| formula | space group | system | observed | functional | result |
|---|---|---|---|---|---|
| ZrRhAs | F-43m | temperature: 300 | - | r2SCAN | phonon thermal conductivity κph in the direction where it is highest, from the Boltzmann equation with r2SCAN at 300 K 23.16 W/(m·K); isotopically pure average lattice thermal conductivity at 300 K (r2SCAN, BTE) 23.65 W/(m·K); four-phonon scattering rate of heat-carrying phonons normalized to their total rate at 300 K (Boltzmann equation, r2SCAN functional) 6.7 %; cutoff MFP giving half of the total lattice thermal conductivity at 300 K by the BTE with the r2SCAN meta-GGA 44.9 nm; a-axis lattice thermal conductivity at 300 K (r2SCAN, phonon BTE) 23.16 W/(m·K); lattice thermal conductivity along the b axis at 300 K (BTE, r2SCAN) 23.16 W/(m·K) |
| CuPt-ordered GaAlAs2 | R3m | temperature: 300 | Al0.5Ga0.5As (alloy, F-43m): thermal conductivity = 11 W/(m K) (alloy) | r2SCAN | phonon thermal conductivity κph in the direction where it is highest, from the Boltzmann equation with r2SCAN at 300 K 45.19 W/(m·K); isotopically pure average lattice thermal conductivity at 300 K (r2SCAN, BTE) 43.68 W/(m·K); four-phonon scattering rate of heat-carrying phonons normalized to their total rate at 300 K (Boltzmann equation, r2SCAN functional) 10.0 %; cutoff MFP giving half of the total lattice thermal conductivity at 300 K by the BTE with the r2SCAN meta-GGA 183.4 nm; a-axis lattice thermal conductivity at 300 K (r2SCAN, phonon BTE) 45.19 W/(m·K); lattice thermal conductivity along the b axis at 300 K (BTE, r2SCAN) 45.19 W/(m·K) |
| SrLaAlO4 | I4mm | - | - | r2SCAN | phonon thermal conductivity κph in the direction where it is highest, from the Boltzmann equation with r2SCAN at 300 K 10.06 W/(m·K) |
| YAg2Zn2(AsO4)3 | I4_1/acd | temperature: 300 | - | r2SCAN | phonon thermal conductivity κph in the direction where it is highest, from the Boltzmann equation with r2SCAN at 300 K 2.13 W/(m·K); isotopically pure average lattice thermal conductivity at 300 K (r2SCAN, BTE) 1.75 W/(m·K); four-phonon scattering rate of heat-carrying phonons normalized to their total rate at 300 K (Boltzmann equation, r2SCAN functional) 6.2 %; cutoff MFP giving half of the total lattice thermal conductivity at 300 K by the BTE with the r2SCAN meta-GGA 24.7 nm; a-axis lattice thermal conductivity at 300 K (r2SCAN, phonon BTE) 1.56 W/(m·K); lattice thermal conductivity along the b axis at 300 K (BTE, r2SCAN) 1.56 W/(m·K) |
| Na2YO2F | P-3m1 | temperature: 300 | - | r2SCAN | phonon thermal conductivity κph in the direction where it is highest, from the Boltzmann equation with r2SCAN at 300 K 8.09 W/(m·K); isotopically pure average lattice thermal conductivity at 300 K (r2SCAN, BTE) 6.29 W/(m·K); four-phonon scattering rate of heat-carrying phonons normalized to their total rate at 300 K (Boltzmann equation, r2SCAN functional) 18.0 %; cutoff MFP giving half of the total lattice thermal conductivity at 300 K by the BTE with the r2SCAN meta-GGA 12.9 nm; a-axis lattice thermal conductivity at 300 K (r2SCAN, phonon BTE) 8.09 W/(m·K); lattice thermal conductivity along the b axis at 300 K (BTE, r2SCAN) 8.09 W/(m·K) |
| ZnBe2Se2S | Imm2 | temperature: 300 | - | r2SCAN | phonon thermal conductivity κph in the direction where it is highest, from the Boltzmann equation with r2SCAN at 300 K 30.90 W/(m·K); isotopically pure average lattice thermal conductivity at 300 K (r2SCAN, BTE) 28.32 W/(m·K); four-phonon scattering rate of heat-carrying phonons normalized to their total rate at 300 K (Boltzmann equation, r2SCAN functional) 5.6 %; cutoff MFP giving half of the total lattice thermal conductivity at 300 K by the BTE with the r2SCAN meta-GGA 246.8 nm; a-axis lattice thermal conductivity at 300 K (r2SCAN, phonon BTE) 23.48 W/(m·K); lattice thermal conductivity along the b axis at 300 K (BTE, r2SCAN) 30.90 W/(m·K) |
| Mg2SeS | P-4m2 | temperature: 300 | - | r2SCAN | phonon thermal conductivity κph in the direction where it is highest, from the Boltzmann equation with r2SCAN at 300 K 22.37 W/(m·K); isotopically pure average lattice thermal conductivity at 300 K (r2SCAN, BTE) 22.33 W/(m·K); four-phonon scattering rate of heat-carrying phonons normalized to their total rate at 300 K (Boltzmann equation, r2SCAN functional) 10.6 %; cutoff MFP giving half of the total lattice thermal conductivity at 300 K by the BTE with the r2SCAN meta-GGA 102.9 nm; a-axis lattice thermal conductivity at 300 K (r2SCAN, phonon BTE) 22.37 W/(m·K); lattice thermal conductivity along the b axis at 300 K (BTE, r2SCAN) 22.37 W/(m·K) |
| Mg4BeSe5 | I-4 | temperature: 300 | - | r2SCAN+rVV10 | phonon thermal conductivity κph in the direction where it is highest, from the Boltzmann equation with r2SCAN at 300 K 16.56 W/(m·K); isotopically pure average lattice thermal conductivity at 300 K (r2SCAN, BTE) 17.23 W/(m·K); four-phonon scattering rate of heat-carrying phonons normalized to their total rate at 300 K (Boltzmann equation, r2SCAN functional) 12.2 %; cutoff MFP giving half of the total lattice thermal conductivity at 300 K by the BTE with the r2SCAN meta-GGA 165.8 nm; a-axis lattice thermal conductivity at 300 K (r2SCAN, phonon BTE) 16.56 W/(m·K); lattice thermal conductivity along the b axis at 300 K (BTE, r2SCAN) 16.56 W/(m·K) |
| Na3TaNb2O6 | P-6m2 | temperature: 300 | - | r2SCAN | phonon thermal conductivity κph in the direction where it is highest, from the Boltzmann equation with r2SCAN at 300 K 39.19 W/(m·K); isotopically pure average lattice thermal conductivity at 300 K (r2SCAN, BTE) 27.61 W/(m·K); four-phonon scattering rate of heat-carrying phonons normalized to their total rate at 300 K (Boltzmann equation, r2SCAN functional) 6.0 %; cutoff MFP giving half of the total lattice thermal conductivity at 300 K by the BTE with the r2SCAN meta-GGA 43.6 nm; a-axis lattice thermal conductivity at 300 K (r2SCAN, phonon BTE) 39.19 W/(m·K); lattice thermal conductivity along the b axis at 300 K (BTE, r2SCAN) 39.19 W/(m·K) |
| Mg4Te3S | Pmm2 | - | - | r2SCAN+rVV10 | phonon thermal conductivity κph in the direction where it is highest, from the Boltzmann equation with r2SCAN at 300 K 9.53 W/(m·K) |
| BaMg4SnBi2 | R-3m | temperature: 300 | - | r2SCAN | phonon thermal conductivity κph in the direction where it is highest, from the Boltzmann equation with r2SCAN at 300 K 5.21 W/(m·K); isotopically pure average lattice thermal conductivity at 300 K (r2SCAN, BTE) 4.80 W/(m·K); four-phonon scattering rate of heat-carrying phonons normalized to their total rate at 300 K (Boltzmann equation, r2SCAN functional) 12.7 %; cutoff MFP giving half of the total lattice thermal conductivity at 300 K by the BTE with the r2SCAN meta-GGA 39.8 nm; a-axis lattice thermal conductivity at 300 K (r2SCAN, phonon BTE) 5.21 W/(m·K); lattice thermal conductivity along the b axis at 300 K (BTE, r2SCAN) 5.21 W/(m·K) |
| Cs2BiSb | P2_12_12_1 | temperature: 300 | - | r2SCAN+rVV10 | phonon thermal conductivity κph in the direction where it is highest, from the Boltzmann equation with r2SCAN at 300 K 0.38 W/(m·K); isotopically pure average lattice thermal conductivity at 300 K (r2SCAN, BTE) 0.28 W/(m·K); four-phonon scattering rate of heat-carrying phonons normalized to their total rate at 300 K (Boltzmann equation, r2SCAN functional) 14.0 %; cutoff MFP giving half of the total lattice thermal conductivity at 300 K by the BTE with the r2SCAN meta-GGA 8.0 nm; a-axis lattice thermal conductivity at 300 K (r2SCAN, phonon BTE) 0.23 W/(m·K); lattice thermal conductivity along the b axis at 300 K (BTE, r2SCAN) 0.38 W/(m·K) |
| NaInSb3As | Pnma | temperature: 300 | - | r2SCAN | phonon thermal conductivity κph in the direction where it is highest, from the Boltzmann equation with r2SCAN at 300 K 1.71 W/(m·K); isotopically pure average lattice thermal conductivity at 300 K (r2SCAN, BTE) 0.85 W/(m·K); four-phonon scattering rate of heat-carrying phonons normalized to their total rate at 300 K (Boltzmann equation, r2SCAN functional) 18.1 %; cutoff MFP giving half of the total lattice thermal conductivity at 300 K by the BTE with the r2SCAN meta-GGA 10.7 nm; a-axis lattice thermal conductivity at 300 K (r2SCAN, phonon BTE) 0.42 W/(m·K); lattice thermal conductivity along the b axis at 300 K (BTE, r2SCAN) 1.71 W/(m·K) |
| Sr2PrY2As4Br | P6_3/mmc | temperature: 300 | - | r2SCAN+rVV10 | phonon thermal conductivity κph in the direction where it is highest, from the Boltzmann equation with r2SCAN at 300 K 5.15 W/(m·K); isotopically pure average lattice thermal conductivity at 300 K (r2SCAN, BTE) 4.05 W/(m·K); four-phonon scattering rate of heat-carrying phonons normalized to their total rate at 300 K (Boltzmann equation, r2SCAN functional) 16.0 %; cutoff MFP giving half of the total lattice thermal conductivity at 300 K by the BTE with the r2SCAN meta-GGA 16.9 nm; a-axis lattice thermal conductivity at 300 K (r2SCAN, phonon BTE) 5.15 W/(m·K); lattice thermal conductivity along the b axis at 300 K (BTE, r2SCAN) 5.15 W/(m·K) |
| MgAl2SiN4 | Pnma | - | - | r2SCAN+rVV10 | phonon thermal conductivity κph in the direction where it is highest, from the Boltzmann equation with r2SCAN at 300 K 53.81 W/(m·K) |
| MgHgZn2S4 | I-42m | - | - | r2SCAN | phonon thermal conductivity κph in the direction where it is highest, from the Boltzmann equation with r2SCAN at 300 K 3.96 W/(m·K) |